Computed values

compound	symmetry	functional	width of the hyperbolic frequency range [eV]	mean ε2 over 800–2500 nm (interband only, no Drude term)
TaCrB4	P6/mmm	r2SCAN	0.00	47